Simulation summary

Calculations on monoclinic Zn2(BO3)(OH) (P21) with r2SCAN meta-GGA yield a me* along [10−1] of 0.49 m_e and an electron mass transverse to that direction of 0.47 m_e.

Calculations on Mg2SnBr6 (P-31m) with r²SCAN+rVV10 yield a me* (∥ ab) of 0.54 m_e and an electron effective mass along c of 14 m_e.

Calculations on Na3PuO4(OH)2 (Fdd2) with r2SCAN meta-GGA yield an a-axis electron effective mass of 22 m_e.

With r²SCAN+U+rVV10, we obtain for trigonal LiTl3Co2Cl8 (P-3m1) a me* (∥ ab) of 12 m_e and an electron effective mass along c of 1.5 m_e.

With r²SCAN+rVV10, we obtain for BHSe (C2/m) an electron mass parallel to the b-axis of 0.18 m_e, a me* along [101] of 1.2 m_e and an electron effective mass along a direction 23° from [001] of 2.2 m_e.

With r2SCAN meta-GGA, we obtain for Eu2InSbO7 (Imma) an electron effective mass along c of 8.9 m_e, an electron mass parallel to the b-axis of 9.1 m_e and an a-axis electron effective mass of 9.8 m_e.

Calculations on RhSBr (C2/m) with r²SCAN+rVV10 yield an electron effective mass along a direction 3° from [001] of 0.23 m_e, an electron mass parallel to the b-axis of 0.87 m_e and an electron eff. mass (3° off the (100) normal) of 1.5 m_e.

With r2SCAN meta-GGA, we obtain for ZnSiAsP (I212121) an electron effective mass along c of 0.28 m_e, an electron mass parallel to the b-axis of 0.37 m_e and an a-axis electron effective mass of 1.0 m_e.

With r²SCAN+U, we obtain for orthorhombic nickel tantalate (Pbcn) an a-axis electron effective mass of 1.8 m_e, an electron effective mass along c of 3.9 m_e and an electron mass parallel to the b-axis of 5.4 m_e.

With r2SCAN meta-GGA, we obtain for monoclinic KPuTiO5 (C2/c) an electron effective mass along c of 13 m_e.

With r2SCAN meta-GGA, we obtain for monoclinic Ac2IrO6 (P21/c) an electron mass 16° off the a-axis of 1.9 m_e, an electron effective mass me* at 16° from the (001) normal of 5.2 m_e and an electron mass parallel to the b-axis of 5.2 m_e.

With r²SCAN+rVV10, we obtain for C7H17NaO10 (P21) an electron mass parallel to the b-axis of 3.2 m_e and an a-axis electron effective mass of 49 m_e.

Calculations on orthorhombic CuPdSbS3 (P212121) with r2SCAN meta-GGA yield an a-axis electron effective mass of 0.77 m_e, an electron effective mass along c of 0.86 m_e and an electron mass parallel to the b-axis of 0.89 m_e.

With r2SCAN meta-GGA, we obtain for trigonal SrGeTeO6 (P-31c) a me* (∥ ab) of 0.43 m_e and an electron effective mass along c of 0.68 m_e.

With r2SCAN meta-GGA, we obtain for MgMnScS4 (C2/c) an electron effective mass me* at 15° from the (001) normal of 0.54 m_e, an electron mass parallel to the b-axis of 1.1 m_e and an electron mass 15° off the a-axis of 1.2 m_e.

Calculations on monoclinic K4OSe (P21/c) with r²SCAN+rVV10 yield an a-axis electron effective mass of 0.33 m_e, an out-of-plane (⊥ ab) electron effective mass m* of 0.38 m_e and an electron mass parallel to the b-axis of 0.43 m_e.

Calculations on KGdCdTe3 (Cmcm) with r²SCAN+rVV10 yield an electron effective mass along c of 22 m_e and an a-axis electron effective mass of 31 m_e.

Calculations on monoclinic Na6ZnSi2 (C2/m) with r2SCAN meta-GGA yield an electron effective mass along a direction 2° from [001] of 0.16 m_e, an electron mass parallel to the b-axis of 0.41 m_e and an electron eff. mass (2° off the (100) normal) of 0.76 m_e.

With r²SCAN+U, we obtain for MgV3O8 (Cm) an electron mass parallel to the b-axis of 1.9 m_e, an electron eff. mass (3° off the (100) normal) of 5.3 m_e and an electron effective mass along a direction 3° from [001] of 24 m_e.

Calculations on monoclinic CaCrF5 (C2/c) with r²SCAN+U yield an electron effective mass along c of 0.81 m_e and an electron mass parallel to the b-axis of 8.4 m_e.

With r²SCAN+rVV10, we obtain for tetragonal Rb2GeBr4 (I4/mmm) a me* (∥ ab) of 0.16 m_e and an electron effective mass along c of 9.5 m_e.

Calculations on CmCO (C2/m) with r2SCAN meta-GGA yield an electron mass 3° off the a-axis of 0.59 m_e, an electron mass parallel to the b-axis of 1.4 m_e and an electron effective mass me* at 3° from the (001) normal of 2.4 m_e.

With r²SCAN+U, we obtain for tetragonal GaCrSbO6 (P42nm) a me* (∥ ab) of 3.8 m_e.

With r²SCAN+rVV10, we obtain for rhombohedral AuSbSe2 (R-3m) a me* (∥ ab) of 0.22 m_e and an electron effective mass along c of 0.29 m_e.

With r2SCAN meta-GGA, we obtain for orthorhombic CuCrSnS4 (Imma) an electron effective mass along c of 0.51 m_e, an electron mass parallel to the b-axis of 0.64 m_e and an a-axis electron effective mass of 0.73 m_e.

With r²SCAN+U, we obtain for monoclinic Zn2MnSiO6 (P21) an a-axis electron effective mass of 1.3 m_e and an electron mass parallel to the b-axis of 5.5 m_e.

With r²SCAN+rVV10, we obtain for triclinic C18H13ClN2O (P-1) an electron eff. mass (2° off the (100) normal) of 2.0 m_e and an electron effective mass along c of 8.2 m_e.

With r2SCAN meta-GGA, we obtain for monoclinic Cs3Sr2PaO6 (C2/m) an electron mass 2° off the a-axis of 0.47 m_e, an electron mass parallel to the b-axis of 0.60 m_e and an electron effective mass me* at 2° from the (001) normal of 1.9 m_e.

Calculations on monoclinic Li3VO4·8H2O (Pc) with r²SCAN+rVV10 yield an electron effective mass along a direction 17° from [001] of 11 m_e, an electron mass parallel to the b-axis of 29 m_e and an electron eff. mass (17° off the (100) normal) of 35 m_e.

Calculations on hexagonal CsLaO2 (P63/mmc) with r2SCAN meta-GGA yield a me* (∥ ab) of 0.51 m_e and an electron effective mass along c of 0.74 m_e.

With r²SCAN+U, we obtain for orthorhombic NbVO4 (Cmm2) an electron mass parallel to the b-axis of 0.58 m_e, an electron effective mass along c of 0.89 m_e and an a-axis electron effective mass of 6.2 m_e.

With r²SCAN+rVV10, we obtain for triclinic C22H18N4O2 (P-1) an electron effective mass me* at 23° to [101] of 2.0 m_e, an electron effective mass at 8° from the normal to the ac plane of 4.0 m_e and an electron effective mass me* at 7° to [10−1] of 6.2 m_e.